Relaxed structures from a DFT study of interstitial O near the interface of amorphous HfO2 on amorphous In2O3

They can include metastable forms and reference structures, such as a clean host or a free molecule. Learned potentials proposed many of the starting structures, and made any amorphous part.

A periodic cell (Hf40In52O159, charge +2), relaxed in r2SCAN:
251
Lattice="11 0 0 0 11 0 0 0 26.2338" pbc="T T T"
O 7.678 3.418 0.024
O 9.476 6.663 0.026
Hf 7.386 8.31 0.042
O 10.937 9.297 0.081
Hf 5.396 5.58 0.279
O 5.72 9.506 0.286
O 0.993 0.724 0.519
O 3.709 6.547 0.496
In 9.78 0.033 0.595
O 7.685 0.582 0.618
O 2.56 3.666 0.871
In 1.666 5.741 0.891
O 2.767 9.684 1.134
In 0.638 2.763 1.236
O 10.311 6.463 1.2
In 5.668 0.369 1.403
O 8.617 9.105 1.52
O 3.722 1.307 1.561
O 6.29 7.265 1.557
In 4.175 8.256 1.622
O 9.79 1.864 1.798
In 7.911 2.945 2.097
O 5.403 4.731 2.076
In 10.853 8.368 2.085
O 0.645 4.574 2.413
O 1.709 7.312 2.38
In 2.115 0.147 2.475
O 6.067 2.081 2.535
In 4.129 3.125 2.635
O 8.152 4.808 3.048
O 1.284 1.927 3.198
O 0.206 10.207 3.153
O 5.682 10.192 3.214
In 7.573 9.19 3.3
In 6.407 6.045 3.43
In 10.099 5.455 3.583
O 4.348 7.547 3.625
O 9.971 7.583 3.849
In 10.2 1.374 3.858
O 8.175 2.01 4.041
O 3.324 4.563 4.123
In 2.469 6.559 4.133
In 6.317 1.001 4.52
O 4.294 2.118 4.545
In 1.413 3.606 4.476
O 7.136 7.645 4.527
O 2.72 10.532 4.496
O 10.298 3.411 4.581
O 8.002 10.479 4.853
In 4.398 9.165 5.015
O 0.863 5.575 5.136
In 0.867 9.664 5.197
O 6.326 5.095 5.36
In 8.267 3.627 5.46
O 2.317 8.082 5.609
O 10.71 0.516 5.673
O 9.126 5.522 5.721
In 8.947 7.573 5.705
In 4.731 3.805 5.76
In 3.18 0.987 6.055
O 5.13 10.921 6.061
O 6.644 2.484 6.158
O 1.77 2.654 6.33
O 10.4 8.926 6.546
In 9.008 10.588 6.641
In 10.762 5.008 6.95
O 4.768 8.126 6.857
In 6.11 6.365 7.128
O 4.215 5.335 7.202
O 9.672 3.121 7.349
O 7.633 7.922 7.297
O 4.174 2.441 7.393
In 2.909 7.025 7.374
In 0.326 1.626 7.485
O 1.879 10.935 7.504
In 5.95 1.371 7.76
O 1.63 5.204 7.973
O 7.437 10.842 8.018
O 10.169 6.526 8.294
In 5.931 9.293 8.291
O 10.146 0.114 8.398
In 2.924 3.684 8.48
O 7.366 5.071 8.545
In 0.315 9.261 8.626
O 1.768 7.802 8.865
O 4.658 10.984 8.908
In 8.331 7.05 9.137
O 5.963 7.364 9.186
O 1.525 2.2 9.303
In 8.708 3.411 9.268
In 2.631 0.352 9.532
O 6.608 2.332 9.541
In 0.724 6.025 9.722
O 9.546 8.832 9.735
O 10.487 4.306 9.853
In 8.638 10.78 9.976
O 4.048 4.229 10.105
In 6.057 4.463 10.115
O 6.613 9.841 10.433
O 1.307 10.05 10.476
O 9.35 1.752 10.617
In 5.596 0.718 10.763
In 0.354 2.878 11.061
O 7.862 4.176 11.235
O 7.953 7.203 11.224
In 5.733 7.851 11.228
O 3.627 1.044 11.284
O 3.613 7.368 11.282
O 1.662 4.711 11.482
O 0.471 7.127 11.465
O 5.768 5.76 11.795
In 9.691 8.225 11.845
In 2.025 8.579 11.785
In 3.664 5.343 11.942
O 8.962 10.225 12.077
O 6.76 1.01 12.401
In 8.257 2.497 12.381
O 0.982 1.594 12.714
O 10.223 3.66 12.835
In 7.749 5.708 12.75
In 3.088 2.106 12.985
In 0.259 5.479 12.967
O 4.403 3.643 13.118
In 10.523 0.001 13.231
O 5.827 8.692 13.17
O 0.187 9.046 13.305
O 9.53 6.745 13.437
In 7.232 10.2 13.37
O 3.09 9.027 13.539
O 9.27 1.533 13.988
O 7.184 3.431 14.092
O 1.552 3.97 14.243
O 4.017 6.046 14.182
O 3.662 0.957 14.602
Hf 0.126 2.641 14.591
O 6.796 5.958 14.577
O 0.824 6.463 14.738
Hf 4.499 8.073 14.714
Hf 5.391 4.306 14.776
O 8.713 9.223 14.765
In 2.227 10.388 14.819
O 0.501 0.529 15.104
Hf 10.464 8.006 15.123
O 6.907 0.353 15.177
Hf 2.44 5.491 15.529
Hf 7.949 2.219 15.593
O 9.682 3.642 15.622
O 6.146 8.382 15.838
O 1.194 8.818 15.769
O 3.589 3.829 15.932
O 3.854 9.733 16.089
Hf 4.924 0.595 16.203
O 5.912 2.605 16.234
O 9.289 6.545 16.301
O 3.343 7.175 16.333
Hf 7.176 6.825 16.407
Hf 8.102 10.09 16.538
O 9.139 0.858 16.601
O 0.886 2.412 16.611
O 5.703 5.363 16.681
O 10.091 9.472 16.969
Hf 9.425 4.729 17.282
Hf 0.089 0.709 17.393
O 1.738 5.039 17.38
Hf 2.3 8.51 17.412
O 8.049 3.241 17.451
O 6.244 10.673 17.492
O 3.672 1.153 17.634
Hf 2.573 3.091 17.635
O 7.853 8.357 17.782
O 1.572 10.399 17.895
Hf 6.241 3.985 17.965
O 7.66 5.614 18.221
O 0.679 7.479 18.175
O 4.41 3.414 18.543
O 10.617 4.4 18.806
Hf 9.932 8.593 18.806
O 8.468 10.371 18.854
O 1.511 1.635 18.981
O 10.1 1.51 19.07
Hf 6.571 9.65 19.154
O 3.195 8.991 19.27
Hf 2.942 0.123 19.381
Hf 1.234 5.785 19.36
O 5.841 7.812 19.461
O 2.142 3.85 19.647
O 3.185 6.202 19.588
O 9.124 7.102 19.894
O 4.993 10.747 19.901
Hf 0.259 2.888 20.14
O 6.162 4.442 20.053
Hf 7.17 6.362 20.167
O 10.523 9.824 20.271
Hf 8.969 0.547 20.444
Hf 4.137 3.645 20.504
O 7.264 1.768 20.635
Hf 4.035 7.587 20.57
O 0.609 7.348 20.716
O 3.685 1.686 20.843
O 7.191 10.224 21.108
O 0.304 4.856 21.193
O 1.97 10.693 21.229
O 8.415 5.109 21.304
O 9.606 2.445 21.407
Hf 5.661 0.757 21.533
O 5.511 6.527 21.59
Hf 9.938 6.47 21.794
Hf 0.903 9.033 21.765
Hf 7.548 3.429 21.883
O 7.746 7.689 21.915
O 3.243 4.693 21.957
O 1.069 2.441 22.085
O 5.465 2.855 22.148
O 2.841 7.947 22.156
O 9.385 0.055 22.398
O 10.061 8.448 22.636
O 4.319 10.844 22.728
Hf 2.535 1.01 22.812
Hf 8.121 9.497 22.922
Hf 1.433 4.426 22.988
Hf 10.29 1.652 23.314
O 6.607 4.694 23.343
O 0.526 6.286 23.302
Hf 6.628 6.723 23.356
O 6.835 0.274 23.532
O 8.413 2.868 23.649
Hf 4.523 4.365 23.602
O 3.112 2.763 23.75
O 8.995 6.28 23.727
O 0.868 0.432 23.786
O 1.183 8.88 23.887
O 6.378 8.723 24.026
O 4.727 6.388 24.139
Hf 2.728 7.243 24.158
O 0.164 3.382 24.344
O 2.627 5.177 24.397
Hf 5.033 10.305 24.568
Hf 10.53 7.741 24.666
O 3.155 0.412 24.861
O 3.548 8.918 24.945
O 8.761 8.943 24.85
O 9.408 0.991 25.008
Hf 7.468 1.641 25.132
In 8.732 4.803 25.159
O 4.939 3.893 25.525
O 7.001 6.417 25.485
Hf 1.778 10.073 25.55
O 5.476 1.121 25.561
O 10.747 3.961 25.627
O 1.285 7.159 25.648
In 3.544 2.261 25.837

A periodic cell (Hf40In52O159, charge +1, net moment 1 μB), relaxed in r2SCAN:
251
Lattice="11 0 0 0 11 0 0 0 26.2338" pbc="T T T"
O 10.86 9.394 0.037
O 9.499 7.068 0.237
Hf 7.688 8.138 0.169
Hf 5.595 5.419 0.332
O 5.86 9.444 0.257
O 0.012 4.473 0.372
In 1.845 5.582 0.46
In 9.773 0.151 0.586
O 3.897 6.382 0.579
O 1.038 0.623 0.662
O 7.701 0.851 0.733
O 2.695 3.583 0.96
In 0.749 2.714 1.217
O 2.77 9.476 1.26
In 5.731 0.3 1.403
In 4.431 8.223 1.459
O 3.771 1.193 1.592
O 6.494 7.197 1.668
O 8.647 9.305 1.658
O 9.884 1.913 1.849
In 10.646 8.31 1.929
In 7.924 2.847 2.042
O 5.572 4.558 2.12
O 1.438 7.098 2.084
In 2.134 0.092 2.501
O 6.101 1.971 2.647
In 4.173 3.002 2.694
O 1.051 4.999 2.864
O 8.248 4.74 2.951
O 0.213 10.115 3.108
O 1.379 1.999 3.206
O 5.605 10.086 3.213
In 7.478 9.117 3.343
O 4.276 7.44 3.448
In 6.49 5.9 3.464
In 10.114 5.334 3.605
O 9.987 7.442 3.744
In 10.295 1.412 3.875
In 2.437 6.415 3.871
O 8.259 2.01 4.095
O 3.489 4.455 4.164
O 7.16 7.527 4.532
O 2.678 10.542 4.526
In 6.345 0.921 4.577
O 10.458 3.433 4.625
In 1.57 3.593 4.649
O 4.349 1.962 4.65
In 4.248 9.028 4.879
O 7.899 10.418 4.906
In 0.798 9.582 5.09
O 2.244 8.027 5.302
O 6.43 4.958 5.416
In 8.308 3.549 5.55
O 1.296 5.548 5.594
O 10.698 0.472 5.671
O 9.257 5.452 5.679
In 8.956 7.483 5.689
In 4.803 3.675 5.819
In 3.207 0.846 6.154
O 6.692 2.34 6.23
O 5.101 10.654 6.163
O 1.819 2.526 6.416
O 10.349 8.88 6.478
O 4.618 7.883 6.662
In 8.979 10.544 6.651
In 2.643 6.715 7.037
In 10.775 4.937 7.068
O 4.191 5.163 7.228
In 6.026 6.301 7.157
O 7.577 7.856 7.209
O 9.634 3.085 7.372
In 0.33 1.557 7.53
O 4.205 2.31 7.469
O 1.869 10.859 7.591
In 5.994 1.33 7.891
In 5.725 9.29 7.914
O 7.397 10.731 8.069
O 1.6 5.022 8.157
O 10.1 6.486 8.309
O 10.11 0.084 8.386
In 2.973 3.583 8.559
O 7.292 5.109 8.585
O 1.703 7.692 8.599
In 0.349 9.241 8.598
O 4.691 10.916 9.006
In 8.269 7.137 9.11
O 5.936 7.588 9.129
In 8.684 3.447 9.319
O 1.509 2.133 9.351
In 2.649 0.305 9.6
O 6.623 2.35 9.609
In 0.72 6.05 9.742
O 9.548 8.844 9.708
O 10.469 4.309 9.872
In 8.611 10.781 9.999
O 4.047 4.168 10.194
In 6.038 4.466 10.184
O 1.328 9.963 10.449
O 9.323 1.781 10.62
O 6.673 9.972 10.818
In 5.575 0.772 10.873
In 0.345 2.879 11.075
O 7.917 7.275 11.199
In 5.68 7.972 11.186
O 3.597 1.091 11.332
O 7.849 4.248 11.277
O 3.562 7.416 11.268
O 1.648 4.736 11.509
O 0.447 7.149 11.463
O 5.733 5.865 11.751
In 9.675 8.261 11.832
In 1.988 8.593 11.88
In 3.645 5.404 11.965
O 9.022 10.281 12.071
In 8.271 2.572 12.416
O 6.723 1.172 12.506
O 0.965 1.605 12.736
O 10.222 3.681 12.839
In 7.679 5.823 12.758
In 3.049 2.207 13.021
In 0.225 5.508 12.972
O 4.423 3.7 13.124
O 5.822 8.678 13.195
In 7.193 10.248 13.248
In 10.49 0.005 13.32
O 0.201 9.056 13.299
O 9.497 6.785 13.422
O 3.114 9.087 13.563
O 9.264 1.581 14.011
O 7.196 3.523 14.143
O 1.563 3.986 14.232
O 3.978 6.096 14.171
O 3.645 1.026 14.613
Hf 0.118 2.674 14.602
O 6.713 6.048 14.583
O 0.788 6.482 14.746
Hf 4.517 8.11 14.727
O 8.731 9.306 14.693
Hf 5.382 4.349 14.801
In 2.238 10.449 14.834
O 0.495 0.568 15.133
Hf 10.442 8.055 15.136
O 6.886 0.378 15.155
Hf 2.423 5.538 15.532
Hf 7.927 2.24 15.599
O 9.678 3.675 15.628
O 1.194 8.862 15.74
O 3.578 3.878 15.932
O 6.163 8.458 15.854
O 3.853 9.778 16.101
Hf 4.917 0.647 16.209
O 5.89 2.637 16.242
O 9.239 6.576 16.272
O 3.338 7.211 16.343
Hf 7.149 6.869 16.438
Hf 8.075 10.108 16.492
O 9.123 0.873 16.591
O 0.881 2.466 16.606
O 5.689 5.394 16.704
O 10.054 9.443 16.912
Hf 9.398 4.771 17.273
Hf 0.074 0.774 17.396
O 1.731 5.083 17.376
Hf 2.28 8.563 17.395
O 8.033 3.271 17.451
O 6.245 10.754 17.494
O 3.656 1.19 17.648
Hf 2.562 3.142 17.643
O 7.838 8.403 17.768
O 1.524 10.447 17.889
Hf 6.232 4.018 17.989
O 0.663 7.521 18.136
O 7.651 5.649 18.229
O 4.392 3.467 18.556
O 10.6 4.473 18.784
Hf 9.92 8.653 18.803
O 8.477 10.405 18.837
O 10.077 1.573 19.045
O 1.487 1.693 18.963
Hf 6.567 9.71 19.135
O 3.141 9.061 19.248
Hf 2.905 0.183 19.401
Hf 1.204 5.851 19.356
O 5.828 7.87 19.379
O 2.114 3.909 19.639
O 3.157 6.261 19.591
O 9.081 7.201 19.889
O 4.95 10.75 19.926
Hf 0.229 2.948 20.122
O 6.15 4.496 20.062
Hf 7.154 6.429 20.179
O 10.515 9.906 20.25
Hf 8.939 0.622 20.435
Hf 4.073 3.695 20.519
Hf 4.036 7.672 20.514
O 7.196 1.794 20.565
O 0.529 7.425 20.662
O 3.64 1.728 20.823
O 7.177 10.262 21.079
O 0.284 4.947 21.165
O 9.54 2.554 21.324
O 8.419 5.181 21.291
O 1.913 10.781 21.273
Hf 5.607 0.807 21.542
O 5.503 6.645 21.517
Hf 0.866 9.095 21.724
Hf 7.468 3.5 21.776
Hf 9.883 6.568 21.825
O 1.047 2.468 22.012
O 3.179 4.716 22.009
O 7.808 7.647 21.963
O 5.41 2.895 22.083
O 2.816 8.057 22.069
O 9.339 0.169 22.383
O 10.031 8.564 22.644
O 4.242 10.96 22.763
Hf 2.449 1.083 22.895
Hf 8.057 9.592 22.886
Hf 1.245 4.492 22.991
O 6.513 4.766 23.218
O 0.633 6.487 23.231
Hf 10.146 1.908 23.312
Hf 6.543 6.784 23.357
O 6.77 0.308 23.533
O 8.154 2.716 23.477
Hf 4.502 4.372 23.584
O 6.198 8.807 23.682
O 3.288 2.711 23.773
O 1.187 9.036 23.833
O 10.546 3.891 23.86
O 9.138 6.376 23.875
O 0.712 0.398 23.974
O 4.591 6.408 23.979
Hf 2.673 7.276 23.997
O 0.95 1.78 24.446
O 2.472 5.167 24.51
Hf 5.031 10.276 24.527
Hf 10.484 7.88 24.665
O 8.619 9.057 24.826
O 3.088 0.311 24.932
O 9.321 1.156 25.04
O 3.578 8.828 24.961
Hf 7.396 1.788 25.111
In 9.348 4.881 25.393
O 6.894 6.529 25.435
O 5.009 3.851 25.506
O 5.468 1.084 25.593
O 1.331 7.379 25.628
Hf 1.832 9.898 25.68
In 3.58 2.175 25.846
O 7.812 3.623 26.193

A periodic cell (Hf40In52O159, charge +1, net moment 1 μB), relaxed in r2SCAN:
251
Lattice="11 0 0 0 11 0 0 0 26.2338" pbc="T T T"
O 10.903 9.411 0.028
Hf 5.388 5.595 0.212
Hf 7.556 8.208 0.19
O 9.408 7.145 0.295
O 5.793 9.513 0.257
O 3.663 6.537 0.418
O 0.983 0.783 0.494
In 9.74 0.13 0.646
O 7.672 0.798 0.737
O 10.739 4.597 0.653
In 1.65 5.645 0.807
O 2.571 3.669 0.91
O 2.771 9.793 1.089
In 0.632 2.788 1.165
In 5.652 0.387 1.382
In 4.163 8.312 1.426
O 6.266 7.247 1.546
O 3.725 1.343 1.554
O 8.596 9.294 1.656
O 9.821 1.905 1.855
In 10.655 8.355 1.949
In 7.893 2.881 2.022
O 5.397 4.704 1.995
O 1.526 7.432 2.026
In 2.07 0.207 2.447
O 6.052 2.081 2.603
In 4.126 3.118 2.672
O 8.173 4.836 2.803
O 1.062 4.984 2.918
O 0.124 10.243 3.057
O 1.3 2.046 3.157
O 5.553 10.234 3.225
In 7.399 9.257 3.339
In 6.397 5.953 3.37
O 4.173 7.552 3.415
In 10.065 5.317 3.49
In 2.266 6.559 3.831
O 10.072 7.435 3.753
In 10.246 1.472 3.885
O 8.199 2.098 4.086
O 3.48 4.535 4.165
O 7.171 7.566 4.391
O 2.611 10.621 4.478
In 6.29 1.019 4.556
O 4.314 2.018 4.629
O 10.406 3.481 4.639
In 1.545 3.658 4.594
In 4.165 9.1 4.87
O 7.848 10.511 4.911
In 0.734 9.659 5.048
O 2.18 8.126 5.322
O 6.381 5.024 5.353
In 8.265 3.603 5.574
O 9.209 5.488 5.622
O 1.302 5.617 5.603
In 8.932 7.516 5.605
O 10.644 0.519 5.674
In 4.75 3.743 5.8
In 3.156 0.909 6.126
O 6.644 2.407 6.239
O 5.034 10.699 6.163
O 1.767 2.568 6.364
O 10.302 8.922 6.446
O 4.586 7.919 6.631
In 8.937 10.57 6.657
In 10.758 4.987 6.983
In 2.617 6.752 7.016
In 6.005 6.341 7.124
O 7.554 7.881 7.135
O 4.173 5.209 7.248
O 9.622 3.146 7.394
In 0.301 1.61 7.52
O 4.158 2.354 7.457
O 1.838 10.911 7.595
In 5.953 1.38 7.893
In 5.675 9.341 7.88
O 1.554 5.033 8.148
O 7.357 10.766 8.068
O 10.059 6.474 8.285
O 10.083 0.129 8.381
In 2.955 3.634 8.568
O 7.272 5.144 8.575
O 1.664 7.72 8.578
In 0.35 9.303 8.571
O 4.673 10.959 9.021
In 8.247 7.188 9.06
O 5.946 7.654 9.1
O 1.485 2.175 9.348
In 8.693 3.505 9.337
In 2.634 0.357 9.607
O 6.608 2.378 9.613
In 0.672 6.083 9.705
O 9.543 8.872 9.676
O 10.437 4.372 9.992
In 8.598 10.813 9.995
O 4.043 4.185 10.201
In 6.032 4.486 10.172
O 1.327 9.989 10.446
O 9.318 1.811 10.623
O 6.662 10.008 10.849
In 5.561 0.818 10.89
In 0.35 2.887 11.092
O 7.92 7.305 11.168
O 3.569 7.43 11.245
In 5.675 8.004 11.166
O 3.581 1.134 11.349
O 7.827 4.26 11.298
O 0.459 7.16 11.446
O 1.667 4.729 11.541
O 5.732 5.899 11.73
In 9.688 8.271 11.8
In 2.001 8.605 11.861
In 3.654 5.416 11.971
O 9.039 10.284 12.06
In 8.284 2.587 12.435
O 6.735 1.188 12.514
O 0.956 1.59 12.741
In 7.67 5.867 12.728
O 10.233 3.675 12.882
In 0.223 5.507 12.941
In 3.038 2.235 13.062
O 4.462 3.695 13.126
O 5.838 8.664 13.201
In 7.2 10.25 13.222
O 0.22 9.047 13.304
In 10.508 10.996 13.316
O 9.504 6.793 13.4
O 3.122 9.048 13.568
O 9.281 1.562 14.022
O 7.218 3.487 14.18
O 1.621 3.914 14.236
O 3.984 6.081 14.174
O 3.656 0.995 14.612
Hf 0.136 2.651 14.611
O 6.726 6.022 14.573
O 0.789 6.422 14.74
Hf 4.54 8.086 14.729
O 8.746 9.279 14.685
Hf 5.412 4.318 14.804
In 2.252 10.401 14.852
O 0.518 0.533 15.147
Hf 10.455 8.024 15.116
O 6.911 0.349 15.152
Hf 2.439 5.505 15.535
Hf 7.957 2.206 15.618
O 9.707 3.644 15.659
O 1.212 8.791 15.762
O 3.606 3.859 15.946
O 6.198 8.417 15.862
O 3.883 9.741 16.095
Hf 4.942 0.614 16.191
O 5.921 2.601 16.266
O 9.266 6.536 16.281
Hf 7.179 6.825 16.435
O 3.361 7.17 16.357
Hf 8.091 10.065 16.48
O 9.152 0.822 16.602
O 0.902 2.441 16.621
O 5.73 5.358 16.711
O 10.064 9.373 16.908
Hf 9.436 4.738 17.303
Hf 0.111 0.742 17.396
O 1.745 5.065 17.396
Hf 2.295 8.494 17.427
O 8.072 3.235 17.479
O 6.267 10.702 17.48
O 3.68 1.166 17.626
Hf 2.585 3.118 17.647
O 7.849 8.353 17.793
O 1.556 10.395 17.883
Hf 6.267 3.979 17.996
O 7.682 5.615 18.252
O 0.683 7.498 18.256
O 4.423 3.431 18.555
O 10.626 4.436 18.834
Hf 9.901 8.617 18.804
O 8.499 10.362 18.843
O 1.52 1.649 18.965
O 10.11 1.516 19.058
Hf 6.585 9.661 19.126
O 3.222 9.003 19.238
Hf 2.956 0.128 19.358
Hf 1.239 5.801 19.429
O 5.867 7.823 19.46
O 3.181 6.241 19.632
O 2.149 3.866 19.651
O 9.154 7.123 19.923
O 4.996 10.734 19.896
Hf 0.259 2.898 20.138
O 6.18 4.449 20.079
Hf 7.189 6.373 20.207
O 10.518 9.819 20.295
Hf 8.976 0.563 20.447
Hf 4.122 3.637 20.514
O 7.241 1.745 20.576
Hf 4.06 7.634 20.585
O 3.67 1.673 20.812
O 0.619 7.352 20.829
O 7.197 10.204 21.076
O 0.321 4.867 21.248
O 1.976 10.678 21.189
O 8.454 5.122 21.333
O 9.609 2.459 21.359
Hf 5.652 0.743 21.538
O 5.524 6.574 21.587
Hf 7.508 3.429 21.811
Hf 0.884 9.084 21.82
Hf 9.922 6.499 21.859
O 1.089 2.408 22.018
O 3.232 4.686 21.969
O 7.831 7.607 21.972
O 5.431 2.827 22.114
O 2.881 8.006 22.18
O 9.348 0.095 22.407
O 10.04 8.512 22.695
O 4.283 10.832 22.705
Hf 2.516 0.995 22.77
Hf 8.04 9.547 22.897
Hf 1.44 4.286 23.069
O 6.567 4.7 23.244
O 0.774 6.385 23.213
Hf 10.244 1.734 23.33
Hf 6.628 6.715 23.388
O 6.766 0.234 23.512
O 8.196 2.598 23.455
Hf 4.534 4.349 23.575
O 0.841 0.377 23.702
O 3.116 2.754 23.718
O 6.227 8.724 23.783
O 9.202 6.328 23.895
O 1.183 8.884 23.941
O 10.483 3.871 23.991
Hf 2.707 7.223 24.122
O 4.725 6.362 24.153
O 2.638 5.136 24.439
Hf 5.043 10.274 24.54
O 0.545 3.021 24.591
Hf 10.399 7.945 24.729
O 3.155 0.444 24.824
O 8.589 9.085 24.857
O 9.375 1.067 25.047
O 3.507 8.894 24.993
Hf 7.439 1.75 25.12
O 5.477 1.122 25.545
O 4.984 3.864 25.498
O 7.026 6.426 25.475
O 1.059 6.94 25.481
Hf 1.77 10.166 25.51
In 9.144 5.077 25.642
In 3.554 2.278 25.828
O 7.826 3.518 26.17

A periodic cell (Hf40In52O159, charge -1, net moment 1 μB), relaxed in r2SCAN:
251
Lattice="11 0 0 0 11 0 0 0 26.2338" pbc="T T T"
O 7.546 3.78 0.059
O 10.835 9.443 0.114
Hf 5.714 5.245 0.239
Hf 7.65 8.048 0.226
O 5.821 9.379 0.318
O 9.47 7.104 0.428
In 9.539 0.067 0.535
O 1.17 0.711 0.488
In 1.918 5.499 0.608
O 3.933 6.255 0.569
O 7.575 0.942 0.659
O 10.584 4.446 0.773
O 2.546 3.481 0.902
In 0.631 2.639 1.159
In 5.675 0.283 1.35
In 4.361 8.125 1.323
O 2.752 9.503 1.324
O 3.74 1.193 1.586
O 6.492 7.041 1.605
O 8.584 9.383 1.683
O 9.834 1.748 1.805
In 7.841 2.781 1.965
In 10.642 8.405 1.985
O 5.489 4.513 2.091
O 1.602 7.53 2.22
In 2.122 0.139 2.51
O 6.05 1.934 2.645
In 4.135 2.996 2.683
O 1.246 5.206 2.705
In 10.101 5.233 2.804
O 8.103 4.651 3.077
O 1.333 2.021 3.174
O 0.214 10.184 3.181
O 5.6 10.146 3.264
In 6.292 5.97 3.42
O 4.357 7.433 3.415
In 7.458 9.197 3.381
O 9.984 7.208 3.575
In 10.288 1.405 3.86
In 2.453 6.503 3.906
O 8.269 1.974 4.019
O 3.461 4.486 4.169
O 10.408 3.606 4.282
O 7.215 7.533 4.464
O 2.747 10.579 4.499
In 6.359 0.97 4.558
O 4.35 2.016 4.637
In 1.49 3.697 4.583
In 4.325 9.072 4.837
O 7.922 10.458 4.939
In 8.271 3.74 5.184
In 0.912 9.672 5.164
O 6.34 5.069 5.346
O 2.351 8.084 5.359
In 9.05 7.378 5.522
O 1.331 5.603 5.629
O 10.713 0.5 5.679
In 4.776 3.742 5.803
O 9.114 5.415 6.011
In 3.241 0.92 6.108
O 6.724 2.489 6.13
O 5.179 10.747 6.147
O 1.809 2.555 6.313
O 10.413 8.813 6.383
O 4.753 7.934 6.61
In 9.047 10.463 6.65
In 2.728 6.713 7.049
In 10.812 4.97 7.104
In 6.156 6.347 7.103
O 7.726 7.907 7.148
O 4.284 5.216 7.293
O 9.829 3.059 7.428
In 0.386 1.562 7.525
O 4.239 2.35 7.451
O 1.942 10.861 7.495
In 6.084 1.388 7.76
In 5.848 9.336 7.843
O 7.489 10.792 8.068
O 1.671 5.009 8.18
O 10.224 0.001 8.372
O 10.248 6.552 8.412
In 3.047 3.591 8.603
O 7.375 5.165 8.603
O 1.828 7.686 8.622
In 0.385 9.141 8.602
O 4.795 10.947 8.92
In 8.355 7.162 9.091
O 6.057 7.651 9.092
O 1.606 2.102 9.349
In 8.778 3.469 9.276
In 2.737 0.249 9.508
O 6.707 2.403 9.504
O 9.601 8.854 9.749
In 0.833 6.027 9.795
O 10.536 4.32 9.947
In 8.729 10.804 10.004
In 6.115 4.494 10.16
O 4.137 4.088 10.259
O 1.437 9.916 10.387
O 9.385 1.799 10.595
In 5.691 0.834 10.733
O 6.739 10.01 10.831
In 0.432 2.852 11.086
In 5.738 7.988 11.141
O 7.971 7.293 11.214
O 3.625 7.41 11.226
O 3.712 0.966 11.257
O 7.894 4.279 11.298
O 1.724 4.764 11.526
O 0.499 7.149 11.501
O 5.773 5.884 11.732
In 9.738 8.277 11.861
In 2.06 8.589 11.875
In 3.707 5.402 11.992
O 9.066 10.29 12.101
O 6.744 1.275 12.437
In 8.363 2.607 12.405
O 1.145 1.709 12.761
O 10.29 3.682 12.844
In 7.678 5.866 12.79
In 3.216 2.085 12.914
In 0.285 5.522 13.004
In 7.165 10.324 13.138
O 4.443 3.675 13.157
O 5.89 8.682 13.166
O 0.355 9.08 13.301
O 9.526 6.8 13.455
O 3.209 8.91 13.618
In 10.305 10.805 13.708
O 9.312 1.578 13.994
O 7.251 3.535 14.197
O 3.994 6.084 14.185
O 1.547 4.121 14.302
O 3.744 0.88 14.512
Hf 0.235 2.67 14.554
O 6.579 6.119 14.576
Hf 4.703 8.034 14.735
O 8.95 9.405 14.691
In 2.256 10.347 14.733
Hf 5.415 4.312 14.828
O 0.84 6.543 14.794
O 6.961 0.309 15.097
O 0.625 0.617 15.181
Hf 10.408 7.934 15.244
Hf 7.977 2.164 15.58
O 9.703 3.526 15.594
Hf 2.46 5.56 15.571
O 6.485 8.485 15.801
O 1.074 8.983 15.867
O 3.619 3.901 15.991
O 3.884 9.734 16.101
Hf 4.916 0.632 16.193
O 5.899 2.548 16.217
O 9.2 6.354 16.159
O 3.417 7.232 16.376
Hf 8.036 10.004 16.537
O 9.223 0.684 16.578
O 0.936 2.586 16.631
Hf 7.211 6.753 16.553
O 5.814 5.253 16.714
O 9.632 8.771 17.069
Hf 9.46 4.62 17.255
O 8.09 3.1 17.434
O 1.795 5.16 17.431
Hf 2.381 8.633 17.373
O 6.277 10.719 17.437
Hf 0.127 0.94 17.464
O 3.511 1.174 17.498
Hf 2.628 3.211 17.721
Hf 6.308 3.9 18.056
O 7.873 5.469 18.202
O 0.814 7.551 18.178
O 1.178 10.355 18.16
O 7.055 7.965 18.25
O 4.441 3.369 18.717
O 10.645 4.505 18.811
O 8.483 10.229 18.852
O 1.506 1.797 18.992
O 10.055 1.634 19.078
Hf 10.273 8.764 19.072
O 3.334 9.138 19.131
Hf 6.483 9.833 19.258
Hf 2.929 0.272 19.422
Hf 1.135 5.929 19.406
O 5.857 5.224 19.509
O 4.968 0.11 19.721
O 2.109 4.07 19.669
O 3.104 6.426 19.72
O 9.185 7.308 19.879
Hf 7.157 6.705 20.016
Hf 0.22 3.01 20.186
O 5.784 8.316 20.301
O 7.181 2.123 20.393
Hf 4.076 4.615 20.369
Hf 8.848 0.66 20.503
O 10.423 10.13 20.565
O 0.503 7.66 20.698
Hf 3.898 7.904 20.749
O 3.447 1.705 20.917
O 2.103 10.548 21.148
O 7.131 10.533 21.115
O 0.151 4.998 21.23
O 8.227 5.231 21.225
Hf 5.437 1.317 21.344
O 9.557 2.505 21.426
O 5.138 6.363 21.545
O 5.232 3.483 21.6
Hf 9.805 6.595 21.86
O 1.038 2.539 22.036
Hf 7.493 3.506 22.035
O 7.747 7.583 21.989
O 2.976 4.832 22.1
Hf 0.785 9.291 22.055
O 2.728 8.167 22.319
O 9.051 0.263 22.514
O 4.473 0.081 22.693
Hf 2.529 1.025 22.673
O 9.94 8.521 22.761
Hf 7.957 9.553 22.958
O 6.434 1.953 23.05
Hf 1.234 4.474 23.082
O 0.69 0.254 23.209
Hf 10.29 1.753 23.292
O 0.637 6.481 23.27
Hf 6.328 6.741 23.274
O 6.457 4.721 23.395
O 5.96 8.744 23.44
Hf 4.403 4.318 23.521
O 3.087 2.693 23.744
O 8.533 3.099 23.745
O 9.27 6.127 23.933
O 4.463 6.331 24.028
O 1.089 8.902 24.103
Hf 2.573 7.192 24.172
O 0.024 3.44 24.344
O 7.021 10.782 24.278
Hf 4.985 10.224 24.478
O 2.395 5.109 24.63
O 2.964 0.237 24.716
Hf 10.419 7.714 24.8
O 8.581 8.82 24.836
Hf 7.322 1.689 24.881
O 9.386 1.173 25.043
O 3.535 8.766 25.141
In 9.295 4.485 25.264
O 6.794 6.603 25.33
O 4.843 3.795 25.466
O 5.32 1.056 25.551
In 3.478 2.099 25.789
O 1.207 7.162 25.807
Hf 1.813 9.932 25.755
